First-principles data

| formula | symmetry | case | functional | result |
|---|---|---|---|---|
| TiRu | Pm-3m | on the lattice of RuAl | DFT-PBE | mean distance to the closest neighbouring atom 2.601 angstrom; average Ti-site bond length (8 nearest neighbors) 2.601 angstrom |
| AlScCu2O4 | C2/m | on the lattice of Cu2InAlO4 | DFT-PBEsol | mean distance to the closest neighbouring atom 1.896 angstrom; average Sc-site bond length (6 nearest neighbors) 2.114 angstrom |
| Fe3MnN | P4/mmm | +6.75% shear strain between [001] and [110] | DFT-PBEsol | mean distance to the closest neighbouring atom 2.001 angstrom; shortest Mn nearest-neighbour distance 1.832 angstrom; maximum distance from Mn to its first-shell neighbors 1.832 angstrom |
| ordered In0.25Ga0.75As0.75Sb0.25 | Cm | +4.5% uniaxial strain along [001], other dimensions held | DFT-r2SCAN | mean distance to the closest neighbouring atom 2.536 angstrom; shortest As nearest-neighbour distance 2.473 angstrom; maximum distance from As to its first-shell neighbors 2.649 angstrom |